LDA run on rock salt Al0.83Sc0.17N with Y on 16.7% of the cation sites, stress-free, one quasi-random Al32Sc8Y8N48 cell (remark: not checked against measurements) finished: unit-cell edge length a = 4.268 Å
r2SCAN+rVV10 run on zinc blende GaN with Ca on 25% of the cation sites and Si on 25% of the cation sites, stress-free, one quasi-random Ga24Ca12Si12N48 cell (remark: not checked against measurements) finished: unit-cell edge length a = 4.585 Å
r2SCAN run on wurtzite Al0.67Sc0.33N with Ca on 8.33% of the cation sites and Hf on 8.33% of the cation sites, stress-free, one quasi-random Al24Sc16Hf4Ca4N48 cell (remark: not checked against measurements) finished: unit-cell edge length a = 3.386 Å, unit-cell parameter c = 4.996 Å
r2SCAN+rVV10 run on layered hexagonal (held flat) AlN with Sr on 4.17% of the cation sites and Sn on 4.17% of the cation sites, stress-free, one quasi-random Al44Sr2Sn2N48 cell (remark: not checked against measurements) finished: unit-cell edge length a = 3.341 Å, unit-cell parameter c = 4.253 Å